Relaxed structures from a DFT study of an O vacancy near the interface of Al2SiO5 on GaN(0001)

They can include metastable forms and reference structures, such as a clean host or a free molecule. Learned potentials proposed many of the starting structures, and made any amorphous part.

A periodic cell (Al30Ga75H4N75O75Si15, charge +1, net moment 1 μB), relaxed in HSE06:
274
Lattice="11.4785 0 0 -0.4415 11.47 0 0.5053 -0.5656 23.5528" pbc="T T T"
N 3.566 0.94 0.042
N 7.21 8.608 0.026
N 0.984 10.153 0.047
N 0.448 1.675 0.07
N 2.676 3.979 0.093
N 8.051 5.564 0.085
N 10.271 7.855 0.072
N 9.361 10.876 0.078
Ga 8.452 0.735 0.509
Ga 5.359 1.516 0.504
Ga 7.55 3.745 0.557
Ga 4.484 4.537 0.588
Ga 1.403 5.316 0.635
Ga 9.856 6.013 0.622
Ga 6.669 6.829 0.627
Ga 3.607 7.537 0.57
Ga 5.844 9.835 0.593
Ga 2.788 10.587 0.63
Ga 2.222 2.211 0.703
Ga 10.668 3.02 0.652
Ga 0.576 8.343 0.663
Ga 8.914 9.083 0.72
Ga -0.352 11.389 0.726
N 8.457 0.693 2.479
N 5.386 1.452 2.476
N 7.585 3.746 2.517
N 3.604 7.569 2.544
N 5.839 9.886 2.538
N 2.28 2.201 2.62
N 10.676 2.987 2.592
N 4.498 4.509 2.552
N 1.416 5.306 2.583
N 9.813 6.045 2.572
N 6.707 6.816 2.579
N 0.552 8.341 2.591
N 8.931 9.103 2.632
N 2.745 10.627 2.573
N -0.359 11.383 2.637
Ga 6.705 0.195 3.176
Ga 3.634 0.937 3.206
Ga 8.899 2.475 3.176
Ga 5.821 3.237 3.165
Ga 2.739 4.007 3.199
Ga 11.132 4.774 3.217
Ga 8.033 5.532 3.183
Ga 4.935 6.294 3.183
Ga 1.87 7.069 3.243
Ga 10.263 7.822 3.231
Ga 7.147 8.594 3.215
Ga 4.069 9.347 3.19
Ga 0.989 10.121 3.247
Ga 9.338 10.899 3.227
Ga 0.515 1.707 3.253
N 6.715 0.183 5.131
N 8.918 2.463 5.127
N 5.828 3.232 5.119
N 8.042 5.526 5.137
N 4.942 6.293 5.135
N 4.068 9.353 5.146
N 3.628 0.934 5.157
N 0.532 1.696 5.193
N 2.739 3.992 5.153
N 11.139 4.761 5.159
N 1.865 7.065 5.182
N 10.264 7.831 5.174
N 7.152 8.594 5.16
N 0.984 10.123 5.188
N 9.359 10.89 5.168
Ga 11.568 -0.089 5.829
Ga 8.479 0.69 5.791
Ga 5.39 1.457 5.777
Ga 2.306 2.211 5.806
Ga 10.682 2.978 5.784
Ga 7.594 3.738 5.762
Ga 4.506 4.511 5.771
Ga 1.427 5.273 5.793
Ga 9.813 6.038 5.773
Ga 6.705 6.799 5.769
Ga 3.639 7.57 5.8
Ga 0.551 8.343 5.827
Ga 8.921 9.098 5.795
Ga 5.825 9.867 5.792
Ga 2.752 10.62 5.821
N 8.497 0.683 7.738
N 5.387 1.459 7.721
N 10.696 2.97 7.731
N 7.604 3.729 7.713
N 4.505 4.507 7.722
N 1.435 5.271 7.738
N 9.831 6.035 7.715
N 6.706 6.791 7.715
N 3.646 7.563 7.743
N 8.931 9.087 7.745
N 5.824 9.863 7.745
N 11.568 -0.101 7.791
N 2.305 2.199 7.772
N 0.569 8.354 7.778
N 2.75 10.612 7.783
Ga 6.718 0.19 8.338
Ga 11.15 4.753 8.345
Ga 8.053 5.528 8.304
Ga 3.645 0.922 8.397
Ga 0.525 1.692 8.383
Ga 8.937 2.469 8.366
Ga 5.827 3.244 8.353
Ga 2.752 3.999 8.378
Ga 4.947 6.278 8.392
Ga 1.89 7.054 8.382
Ga 10.277 7.818 8.359
Ga 7.156 8.573 8.355
Ga 4.067 9.325 8.431
Ga 9.349 10.861 8.414
Ga 0.993 10.133 8.465
N 8.081 5.536 10.231
N 6.72 0.213 10.262
N 0.514 1.681 10.35
N 8.956 2.48 10.328
N 5.827 3.257 10.3
N 2.743 3.993 10.347
N 11.169 4.739 10.294
N 4.948 6.252 10.349
N 1.902 7.045 10.315
N 10.321 7.8 10.297
N 7.148 8.554 10.294
N 3.653 0.915 10.363
N 4.067 9.294 10.393
N 9.314 10.842 10.391
N 0.989 10.163 10.482
Ga 9.84 6.027 10.841
Ga 8.451 0.701 10.945
Ga 5.42 1.459 10.919
Ga 2.298 2.192 10.871
Ga 7.608 3.783 10.85
Ga 1.432 5.288 10.93
Ga 6.727 6.764 10.885
Ga 0.594 8.315 10.939
Ga 5.852 9.871 10.881
Ga 11.491 -0.078 11.024
Ga 10.709 2.991 10.963
Ga 4.505 4.498 11.01
Ga 8.917 9.003 10.989
Ga 3.645 7.505 11.101
Ga 2.82 10.604 11.105
H 9.031 8.62 12.471
O 6.003 10.298 12.602
O 2.271 2.035 12.742
O 7.597 3.811 12.704
O 9.81 5.647 12.687
O 6.861 6.383 12.673
O 8.364 1.058 12.816
O 5.49 1.8 12.789
O 1.173 5.449 12.825
O 1.01 8.197 12.754
O 11.095 0.347 12.875
O 11.135 3.129 12.874
O 4.174 4.146 12.875
O 3.575 7.043 12.883
O 3.285 10.629 12.894
Al 7.148 2.241 13.407
Al 0.634 1.734 13.489
Al 11.15 4.803 13.472
Al 8.219 5.416 13.493
Al 3.902 2.23 13.552
Al 2.138 6.643 13.742
Al 9.527 0.163 13.863
O 8.172 10.065 13.982
Si 6.491 10.042 14.07
Si 0.592 8.817 14.189
Al 6.381 7.029 14.271
Si 4.286 4.762 14.398
Si 2.879 10.856 14.413
O 10.533 8.883 14.466
O 1.386 10.183 14.496
O 8.157 7.021 14.6
O 5.976 8.63 14.628
O 3.527 0.964 14.763
O 5.525 5.628 14.834
Al 8.873 8.613 14.82
O 8.787 4.492 14.883
O 2.892 5.394 15.041
O 6.535 -0.327 15.149
O 0.824 1.58 15.141
O 7.201 2.353 15.086
O 4.18 3.237 15.072
O 1.183 7.513 15.06
O 11.236 5.21 15.255
O 9.711 0.727 15.449
O 3.585 10.297 15.846
Si 9.805 4.747 16.03
Al 0.169 6.735 16.422
O 8.639 9.195 16.402
Al 3.835 2.192 16.538
Si 6.754 2.398 16.573
Al 5.204 10.985 16.599
Al 1.141 0.964 16.658
O 5.432 1.408 16.823
Al 2.542 4.744 16.779
O 10.037 3.383 16.912
Al 9.499 1.253 17.014
O 1.484 3.371 16.952
O 9.8 6.105 16.968
O 0.797 10.673 16.954
O 6.526 3.839 17.187
O 2.792 0.996 17.337
O 1.601 6.138 17.36
O 11.254 8.151 17.367
Al 2.671 10.639 17.403
O 7.835 1.628 17.586
O 3.893 3.805 17.581
O 6.862 6.738 17.714
Al 11.539 3.211 17.845
O 4.098 7.119 17.776
Si 8.206 9.659 17.824
O 6.584 10.095 17.79
O 11.26 1.374 17.939
Si 0.427 9.445 17.973
O 9.383 -0.316 18.226
Al 8.557 6.746 18.224
O 2.048 9.076 18.197
O 4.257 10.73 18.205
Al 2.481 7.331 18.407
Al 5.429 4.046 18.515
Si 5.508 6.946 18.539
O 8.54 8.439 18.828
O 11.224 10.148 19.223
Al 5.572 10.336 19.231
Al 10.747 0.106 19.287
O 11.306 4.133 19.285
O 8.861 5.373 19.323
Al 7.527 1.832 19.422
O 9.149 2.614 19.529
O 5.338 5.562 19.463
O 6.118 2.829 19.611
Si 9.742 4.148 19.76
O 7.088 0.141 20.015
O 2.06 6.975 20.005
O 10.654 0.908 20.911
O 5.384 9.941 20.985
O 1.71 -0.354 21.304
O 7.624 2.035 21.344
O 1.391 2.582 21.324
O 2.327 4.735 21.299
O 9.394 7.307 21.318
O 6.311 7.515 21.289
O 8.032 9.843 21.324
O 4.574 2.592 21.427
O 10.088 3.861 21.374
O 2.931 9.101 21.363
Si 6.188 2.956 21.532
O 6.624 4.499 21.483
Al 5.61 5.895 21.494
O 0.331 6.06 21.488
Si 2.362 6.369 21.465
O 4.014 6.734 21.465
O 0.24 8.657 21.469
Si 6.756 10.778 21.509
Al 9.408 2.171 21.55
Al 0.455 4.244 21.581
Al 7.913 8.12 21.683
Al 4.56 8.467 21.677
Al 0.802 1.007 21.774
Al 3.025 3.213 21.807
Si 1.509 9.619 21.829
Si 10.878 7.333 21.878
H 4.009 0.38 22.577
H 8.529 5.01 22.62
H 9.876 10.235 22.614
N 7.149 -0.342 23.243
N 9.441 1.939 23.436
N 6.289 2.711 23.422
N 2.306 6.541 23.363
N 11.68 4.187 23.522
N 5.442 5.742 23.517
N 4.611 8.764 23.546

A periodic cell (Al30Ga75H4N75O75Si15), relaxed in HSE06:
274
Lattice="11.4785 0 0 -0.4415 11.47 0 0.5053 -0.5656 23.5528" pbc="T T T"
N 3.586 0.95 0.03
N 4.129 9.352 0.003
N 0.474 1.68 0.07
N 2.696 3.985 0.104
N 8.075 5.559 0.08
N 10.292 7.859 0.082
N 7.235 8.588 0.052
N 1.003 10.157 0.054
N 9.383 10.873 0.078
Ga 8.456 0.729 0.468
Ga 5.398 1.506 0.453
Ga 7.577 3.736 0.537
Ga 4.507 4.539 0.589
Ga 9.87 6.017 0.626
Ga 6.679 6.818 0.63
Ga 3.626 7.556 0.574
Ga 5.881 9.857 0.569
Ga 2.808 10.601 0.63
Ga 2.246 2.216 0.699
Ga 10.69 3.013 0.659
Ga 1.425 5.319 0.651
Ga 0.589 8.354 0.678
Ga 8.932 9.085 0.726
Ga -0.337 11.397 0.721
N 8.469 0.696 2.463
N 5.401 1.452 2.456
N 7.602 3.747 2.512
N 5.854 9.89 2.532
N 2.294 2.205 2.622
N 10.692 2.989 2.601
N 4.51 4.511 2.561
N 1.428 5.309 2.598
N 9.824 6.049 2.579
N 6.72 6.813 2.588
N 3.614 7.579 2.556
N 0.561 8.348 2.605
N 8.945 9.107 2.641
N 2.756 10.635 2.576
N -0.347 11.389 2.638
Ga 6.717 0.2 3.163
Ga 3.653 0.944 3.199
Ga 8.909 2.473 3.168
Ga 5.835 3.234 3.15
Ga 2.752 4.009 3.202
Ga 11.142 4.776 3.221
Ga 8.043 5.529 3.184
Ga 4.945 6.297 3.182
Ga 1.882 7.076 3.248
Ga 10.271 7.826 3.238
Ga 7.156 8.597 3.208
Ga 4.086 9.357 3.186
Ga 1 10.13 3.249
Ga 9.345 10.907 3.22
Ga 0.53 1.71 3.254
N 6.72 0.189 5.127
N 8.923 2.466 5.127
N 5.833 3.233 5.115
N 8.046 5.529 5.142
N 4.946 6.296 5.138
N 4.073 9.359 5.147
N 3.634 0.939 5.157
N 0.538 1.701 5.197
N 2.743 3.995 5.158
N 11.143 4.765 5.165
N 1.868 7.07 5.189
N 10.266 7.835 5.182
N 7.155 8.598 5.159
N 0.987 10.129 5.192
N 9.362 10.896 5.167
Ga 11.569 -0.084 5.829
Ga 8.48 0.695 5.792
Ga 5.395 1.461 5.777
Ga 2.311 2.215 5.81
Ga 10.684 2.981 5.785
Ga 7.596 3.739 5.761
Ga 4.512 4.513 5.77
Ga 1.431 5.276 5.797
Ga 9.815 6.041 5.777
Ga 6.708 6.805 5.77
Ga 3.644 7.574 5.799
Ga 0.553 8.348 5.83
Ga 8.922 9.105 5.795
Ga 5.831 9.874 5.788
Ga 2.757 10.627 5.82
N 8.491 0.689 7.741
N 5.381 1.462 7.726
N 10.692 2.977 7.735
N 7.597 3.732 7.715
N 4.501 4.511 7.723
N 1.433 5.275 7.743
N 9.827 6.038 7.718
N 6.702 6.799 7.721
N 3.643 7.565 7.742
N 8.925 9.096 7.748
N 5.825 9.871 7.742
N 11.562 -0.094 7.791
N 2.302 2.205 7.778
N 0.563 8.358 7.78
N 2.745 10.616 7.784
Ga 6.713 0.195 8.348
Ga 8.047 5.532 8.304
Ga 3.638 0.924 8.405
Ga 0.52 1.697 8.388
Ga 8.931 2.474 8.37
Ga 5.819 3.248 8.36
Ga 2.751 4.005 8.388
Ga 11.149 4.759 8.352
Ga 4.941 6.28 8.399
Ga 1.886 7.059 8.385
Ga 10.268 7.824 8.358
Ga 7.15 8.582 8.364
Ga 4.07 9.328 8.424
Ga 9.344 10.87 8.42
Ga 0.985 10.138 8.466
N 8.067 5.539 10.23
N 6.705 0.221 10.273
N 8.944 2.487 10.331
N 5.809 3.261 10.306
N 11.164 4.749 10.302
N 1.889 7.052 10.316
N 10.299 7.806 10.293
N 7.136 8.566 10.307
N 3.634 0.914 10.374
N 0.5 1.688 10.351
N 2.737 4.001 10.357
N 4.933 6.253 10.358
N 4.069 9.294 10.374
N 9.303 10.857 10.397
N 0.968 10.165 10.477
Ga 9.825 6.033 10.843
Ga 5.398 1.464 10.935
Ga 2.282 2.201 10.883
Ga 7.592 3.786 10.852
Ga 1.429 5.297 10.949
Ga 6.714 6.771 10.884
Ga 0.573 8.317 10.937
Ga 5.837 9.882 10.912
Ga 11.479 -0.067 11.04
Ga 8.434 0.713 10.959
Ga 10.697 3 10.969
Ga 4.494 4.5 11.042
Ga 8.907 9.016 10.994
Ga 3.631 7.518 11.105
Ga 2.805 10.587 11.091
H 9.044 8.671 12.482
O 5.988 10.336 12.63
O 2.224 2.083 12.743
O 7.562 3.812 12.7
O 9.788 5.655 12.685
O 6.843 6.387 12.667
O 0.926 8.16 12.747
O 8.336 1.074 12.83
O 5.449 1.809 12.795
O 1.183 5.439 12.849
O 11.075 0.367 12.894
O 11.102 3.143 12.874
O 4.151 4.141 12.915
O 3.55 7.067 12.88
O 3.272 10.42 12.855
Al 7.103 2.25 13.421
Al 0.609 1.763 13.513
Al 11.136 4.818 13.468
Al 8.192 5.41 13.495
Al 3.857 2.221 13.6
Al 2.151 6.631 13.786
Al 9.493 0.173 13.879
O 8.137 10.075 14.008
Si 6.452 10.055 14.109
Si 0.537 8.793 14.178
Al 6.356 7.014 14.273
Si 2.848 10.776 14.348
Si 4.28 4.732 14.446
O 1.31 10.183 14.422
O 10.486 8.84 14.499
O 3.443 0.869 14.621
O 8.129 7.008 14.603
O 5.954 8.618 14.619
O 5.558 5.575 14.828
Al 8.821 8.61 14.848
O 8.762 4.449 14.857
O 7.082 2.355 15.096
O 4.095 3.222 15.139
O 2.954 5.486 15.093
O 1.154 7.516 15.072
O 6.494 -0.333 15.207
O 0.777 1.691 15.186
O 11.201 5.221 15.241
O 9.709 0.742 15.456
O 3.535 10.246 15.788
Si 9.776 4.724 16.003
Al 0.082 6.731 16.417
O 8.588 9.196 16.419
Al 1.083 0.799 16.569
Si 6.672 2.408 16.6
Al 5.609 -0.391 16.675
Al 3.623 2.39 16.771
O 10.127 3.344 16.822
O 5.307 1.479 16.884
O 1.813 3.452 16.947
Al 2.784 5.019 16.944
O 9.71 6.085 16.923
O 0.752 10.548 16.864
Al 9.492 1.327 17.013
O 6.592 3.872 17.206
O 2.717 0.924 17.292
Al 2.639 10.564 17.331
O 1.447 6.13 17.398
O 11.153 8.119 17.407
O 7.793 1.618 17.558
Al 0.253 3.214 17.657
O 4.015 3.901 17.744
O 3.879 6.655 17.694
O 6.73 6.695 17.713
Si 8.173 9.677 17.847
O 6.563 10.108 17.839
O 11.329 1.371 17.87
Si 0.375 9.403 17.969
O 9.412 -0.312 18.192
Al 8.447 6.702 18.198
O 2 9.013 18.168
O 4.204 10.574 18.159
Al 2.362 7.28 18.424
Si 5.339 6.997 18.5
Al 5.571 4.154 18.582
O 8.46 8.402 18.816
Al 5.344 9.536 19.02
O 11.369 4.122 19.087
O 11.248 10.187 19.208
Al 10.757 0.149 19.255
O 8.883 5.311 19.26
Al 7.588 1.835 19.433
O 9.241 2.565 19.419
O 5.344 5.659 19.547
O 6.211 2.895 19.642
Si 9.837 4.102 19.629
O 7.402 0.24 20.125
O 2.07 7.01 20.054
O 5.456 9.906 20.832
O 10.709 0.924 20.899
O 1.731 -0.35 21.311
O 1.447 2.596 21.337
O 10.212 3.84 21.259
O 2.361 4.756 21.325
O 9.421 7.255 21.327
O 6.318 7.542 21.341
O 7.732 2.253 21.362
O 4.633 2.668 21.422
O 2.971 9.149 21.372
O 8.099 9.766 21.36
Si 6.829 10.734 21.384
Al 9.476 2.185 21.531
Si 6.255 3.033 21.513
O 6.647 4.586 21.52
Al 5.599 5.938 21.477
O 0.373 6.061 21.517
Si 2.374 6.388 21.507
O 4.011 6.783 21.517
O 0.264 8.655 21.475
Al 0.507 4.245 21.621
Al 7.942 8.076 21.708
Al 4.602 8.51 21.688
Al 0.839 1.021 21.766
Al 3.077 3.236 21.811
Si 1.533 9.627 21.833
Si 10.902 7.328 21.886
H 4.017 0.373 22.566
H 8.537 5.016 22.614
H 9.889 10.219 22.614
N 7.173 -0.366 23.187
N 9.483 1.94 23.43
N 6.314 2.723 23.426
N 2.317 6.549 23.397
N 11.698 4.188 23.54
N 5.445 5.75 23.543

A periodic cell (Al30Ga75H4N75O76Si15), relaxed in r2SCAN:
275
Lattice="11.4785 0 0 -0.4415 11.47 0 0.5053 -0.5656 23.5528" pbc="T T T"
N 0.511 1.591 0.025
N 10.312 7.803 0.044
N 7.256 8.504 0.029
N 1.037 10.079 0.014
N 8.147 5.489 0.114
N 9.411 10.799 0.059
Ga 5.453 1.434 0.402
Ga 8.498 0.642 0.498
Ga 4.501 4.443 0.482
Ga 1.501 5.191 0.531
Ga 3.657 7.463 0.524
Ga 2.29 2.149 0.599
Ga 7.657 3.683 0.585
Ga 9.937 5.959 0.612
Ga 6.727 6.74 0.632
Ga 0.616 8.273 0.646
Ga 5.898 9.764 0.554
Ga 2.849 10.51 0.586
Ga 10.786 2.944 0.685
Ga 8.951 9.013 0.703
Ga -0.3 11.318 0.695
N 5.433 1.416 2.404
N 8.497 0.644 2.475
N 2.323 2.153 2.55
N 7.629 3.697 2.529
N 4.532 4.445 2.487
N 1.471 5.24 2.514
N 3.642 7.525 2.518
N 5.875 9.844 2.516
N 2.783 10.586 2.538
N 10.735 2.941 2.613
N 9.867 6.004 2.571
N 6.75 6.767 2.589
N 0.584 8.299 2.579
N 8.966 9.061 2.624
N -0.323 11.339 2.616
Ga 6.736 0.158 3.149
Ga 5.851 3.192 3.135
Ga 4.965 6.236 3.139
Ga 3.677 0.902 3.151
Ga 0.574 1.657 3.238
Ga 8.946 2.424 3.175
Ga 2.781 3.951 3.159
Ga 11.19 4.736 3.203
Ga 8.081 5.493 3.18
Ga 1.906 7.013 3.195
Ga 10.296 7.787 3.227
Ga 7.178 8.556 3.201
Ga 4.104 9.306 3.161
Ga 1.027 10.082 3.226
Ga 9.375 10.857 3.219
N 6.731 0.178 5.116
N 3.647 0.923 5.121
N 8.94 2.446 5.132
N 5.846 3.214 5.1
N 2.755 3.971 5.125
N 8.064 5.508 5.137
N 4.956 6.271 5.106
N 1.874 7.046 5.149
N 4.082 9.345 5.126
N 0.554 1.677 5.187
N 11.159 4.746 5.153
N 10.274 7.821 5.175
N 7.168 8.587 5.154
N 0.997 10.114 5.176
N 9.373 10.881 5.168
Ga 6.718 6.788 5.748
Ga 11.578 -0.099 5.836
Ga 8.489 0.68 5.803
Ga 5.4 1.445 5.77
Ga 2.325 2.194 5.797
Ga 10.701 2.962 5.787
Ga 7.609 3.721 5.759
Ga 4.521 4.493 5.751
Ga 1.446 5.258 5.777
Ga 9.83 6.027 5.773
Ga 3.651 7.557 5.76
Ga 0.564 8.333 5.811
Ga 8.933 9.096 5.8
Ga 5.839 9.866 5.778
Ga 2.764 10.618 5.804
N 5.371 1.472 7.722
N 10.687 2.981 7.747
N 7.598 3.737 7.718
N 4.501 4.517 7.706
N 1.428 5.287 7.725
N 9.821 6.053 7.72
N 6.706 6.813 7.699
N 3.639 7.584 7.706
N 5.823 9.897 7.734
N 11.547 -0.079 7.808
N 8.486 0.703 7.762
N 2.295 2.208 7.767
N 0.555 8.377 7.768
N 8.924 9.121 7.758
N 2.733 10.641 7.776
Ga 11.141 4.771 8.347
Ga 8.038 5.54 8.306
Ga 6.704 0.223 8.373
Ga 3.631 0.945 8.424
Ga 0.519 1.709 8.413
Ga 8.924 2.487 8.405
Ga 5.82 3.254 8.363
Ga 2.743 4.01 8.365
Ga 4.94 6.302 8.356
Ga 1.883 7.08 8.354
Ga 10.261 7.844 8.362
Ga 7.144 8.601 8.351
Ga 4.063 9.353 8.395
Ga 0.974 10.161 8.471
Ga 9.331 10.893 8.467
N 8.04 5.569 10.237
N 6.677 0.285 10.307
N 5.799 3.289 10.309
N 2.715 4.031 10.323
N 11.137 4.788 10.301
N 4.924 6.312 10.305
N 1.876 7.104 10.284
N 10.273 7.855 10.308
N 7.117 8.615 10.289
N 4.052 9.356 10.341
N 3.609 0.963 10.403
N 0.487 1.726 10.39
N 8.921 2.528 10.385
N 0.939 10.216 10.5
N 9.267 10.915 10.472
Ga 9.794 6.075 10.84
Ga 2.268 2.254 10.938
Ga 7.56 3.826 10.909
Ga 1.421 5.342 10.894
Ga 6.693 6.822 10.868
Ga 0.557 8.36 10.919
Ga 5.818 9.928 10.893
Ga 5.361 1.52 11.01
Ga 10.683 3.041 10.993
Ga 4.483 4.561 10.966
Ga 3.631 7.581 11.048
Ga 8.87 9.058 11.031
Ga 11.447 -0.009 11.115
Ga 8.38 0.778 11.065
Ga 2.788 10.629 11.096
H 8.916 8.67 12.508
O 5.987 10.374 12.614
O 9.737 5.722 12.694
O 6.831 6.516 12.665
O 2.184 2.201 12.814
O 7.466 3.915 12.766
O 4.162 4.35 12.783
O 1.147 5.569 12.766
O 3.541 7.244 12.834
O 0.919 8.24 12.75
O 5.356 1.911 12.873
O 11.082 3.228 12.909
O 3.287 10.454 12.854
O 11.008 0.5 13.003
O 8.213 1.229 12.96
Al 11.137 4.921 13.406
Al 8.146 5.5 13.527
Al 0.584 1.874 13.615
Al 6.959 2.405 13.595
Al 2.066 6.851 13.65
Al 3.784 2.315 13.753
Al 9.412 0.362 14.002
O 8.112 10.232 14.046
Si 6.432 10.189 14.111
Si 0.472 8.927 14.163
Si 4.233 4.925 14.295
Al 6.329 7.161 14.254
O 1.233 10.339 14.331
Si 2.814 10.832 14.327
O 10.416 8.981 14.43
O 8.101 7.109 14.63
O 3.376 0.903 14.667
O 5.971 8.761 14.698
O 5.477 5.767 14.816
O 8.697 4.494 14.894
O 2.853 5.691 14.884
Al 8.773 8.732 14.862
O 3.963 3.514 15.08
O 1.08 7.665 15.063
O 6.41 -0.19 15.184
O 11.211 5.28 15.176
O 0.748 1.847 15.33
O 6.632 2.703 15.271
O 9.514 0.996 15.581
O 3.459 10.2 15.759
Si 9.804 4.779 15.954
Al 11.525 6.807 16.383
O 8.62 9.363 16.43
Al 0.998 0.693 16.561
Al 2.71 5.085 16.582
Al 5.066 10.951 16.634
Si 6.156 2.405 16.747
O 10.236 3.42 16.764
O 0.661 10.421 16.762
O 9.703 6.124 16.868
O 5.052 1.215 16.978
Al 9.345 1.728 17.119
O 2.168 3.48 17.214
O 1.447 6.16 17.253
Al 2.555 10.471 17.326
O 2.535 0.774 17.477
O 3.878 6.135 17.544
O 11.026 8.084 17.456
O 7.517 1.92 17.589
Al 0.418 3.164 17.587
O 5.18 3.477 17.59
Al 3.542 2.22 17.729
O 6.76 6.47 17.659
O 6.477 10.089 17.819
O 11.361 1.376 17.858
Si 8.119 9.723 17.871
Si 0.318 9.346 17.961
O 1.947 8.906 18.108
Al 8.463 6.65 18.188
O 4.097 10.516 18.16
O 9.258 -0.247 18.321
Si 5.323 6.511 18.35
Al 2.5 7.188 18.361
O 8.35 8.365 18.757
O 4.778 7.954 18.902
O 11.461 4.083 18.989
O 9.333 2.469 19.052
Al 5.272 9.629 19.058
Al 10.73 0.189 19.203
O 8.95 5.202 19.156
O 11.225 10.216 19.159
Al 5.031 3.713 19.401
Al 7.705 1.741 19.483
O 3.555 2.73 19.495
Si 9.923 3.997 19.502
O 5.314 5.437 19.573
O 6.305 2.668 19.929
O 2.103 6.898 19.965
O 7.343 0.198 20.195
O 10.747 0.863 20.905
O 5.451 9.832 20.854
O 10.291 3.702 21.125
O 1.833 -0.43 21.265
O 8.052 2.286 21.31
O 1.437 2.52 21.27
O 2.288 4.708 21.255
O 9.419 7.193 21.268
O 6.297 7.398 21.308
O 2.985 8.983 21.336
O 8.087 9.654 21.334
Al 3.151 3.199 21.352
O 4.884 3.792 21.385
Si 2.395 6.325 21.446
O 0.264 8.607 21.42
Si 6.839 10.642 21.41
O 7.129 4.717 21.497
Al 5.623 5.708 21.517
O 0.348 6.006 21.466
O 4.033 6.628 21.512
Si 6.622 3.187 21.561
Al 0.542 4.181 21.563
Al 4.646 8.339 21.614
Al 0.922 0.936 21.714
Al 9.692 2.11 21.71
Al 7.914 7.953 21.673
Si 10.897 7.273 21.838
Si 1.568 9.532 21.79
H 4.059 0.225 22.498
H 8.539 4.951 22.644
H 9.905 10.152 22.592
N 7.222 -0.442 23.193
N 6.409 2.662 23.312
N 3.26 3.273 23.423
N 2.334 6.465 23.361
N 4.153 0.298 23.514
N 9.556 1.864 23.536
N 11.727 4.104 23.492
N 5.51 5.653 23.535
N 4.667 8.691 23.503
